DFT results

crystal & symmetry & theory & total magnetic moment per atom [μB per atom] \\
\hline
In$_3$Se$_4$ & #166 & r2SCAN+rVV10 & 0.00 \\
SrPd2In2 & I4/mmm & DFT-PBEsol & 0.00 \\
NaPtB & Cmce & DFT-r2SCAN & 0.00 \\
In$_5$MgLi & #123 & DFT-r2SCAN & 0.00 \\
Fe$_2$YSiC & #63 & DFT-PBEsol & 0.00 \\
InCdPt$_2$La & #119 & DFT-PBEsol & 0.00 \\
ZrNaKTe$_3$ & #11 & r2SCAN+rVV10 & 0.00 \\
TiGeTe & #129 & DFT-r2SCAN & 0.00 \\